DFT results

compound; space group; functional; result
Zn3IrCa2Ge4; P-4m2; r2SCAN; "principal component of the electric field gradient at the calcium site -0.37 ×10²¹ V/m²; asymmetry parameter of the electric field gradient at Ca 0.28; abs(CQ) for Ca 0.366 MHz; maximum calcium nuclear quadrupole resonance (NQR) frequency 0.078 MHz"
TiIn2MnO6; R3; r2SCAN+U; "principal component of the electric field gradient at the manganese site 3.24 ×10²¹ V/m²; asymmetry parameter of the electric field gradient at Mn 0.00; abs(CQ) for Mn 25.9 MHz; maximum manganese nuclear quadrupole resonance (NQR) frequency 7.76 MHz; principal component of the electric field gradient at the titanium site 1.88 ×10²¹ V/m²; asymmetry parameter of the electric field gradient at Ti 0.00"
Ga2ZnRh3; P-3m1; r2SCAN; "principal component of the electric field gradient at the zinc site -0.45 ×10²¹ V/m²; asymmetry parameter of the electric field gradient at Zn 0.00; abs(CQ) for Zn 1.34 MHz; maximum zinc nuclear quadrupole resonance (NQR) frequency 0.402 MHz; principal component of the electric field gradient at the gallium site 0.52 ×10²¹ V/m²; asymmetry parameter of the electric field gradient at Ga 0.00"
Sr4BiSbO; Cmcm; r2SCAN+rVV10; "principal component of the electric field gradient at the bismuth site -7.01 ×10²¹ V/m²; asymmetry parameter of the electric field gradient at Bi 0.65; abs(CQ) for Bi 71.5 MHz; maximum bismuth nuclear quadrupole resonance (NQR) frequency 11.5 MHz; principal component of the electric field gradient at the antimony site -3.86 ×10²¹ V/m²; asymmetry parameter of the electric field gradient at Sb 0.57"